Calculated properties

According to ωB97M-V/SMD//B3LYP-D4, hydrolysis of the Ge–O bond in the GeO₂ cluster model Ge(OH)₃-OGe(OH)₃ by H2O in aqueous solution (microsolvated by 4 additional waters, in pure water, associative channel) (remark: this method missed its lab check) has an electronic energy ΔE of the third reaction intermediate (adduct) measured from the separated reactants of -46.0 kJ/mol, an electronic energy change from the isolated reactants to the fourth TS (cleavage of the germanium–oxygen bond) of -41.8 kJ/mol and an electronic energy of the product complex relative to the isolated reactants of -70.0 kJ/mol.